{"compound": "a-InGaZnO4 (cooling rate 3 K/ps)", "system": "O atom (bonded to 2 In, 1 Ga and 1 Zn at 1.98 to 2.44 Å), defect-free, quenched sample 4", "method": "LAK on r²SCAN geometries", "remark": "such values missed their lab check; a learned potential made the glass", "C_Q(¹⁷O) [MHz]": 2.39}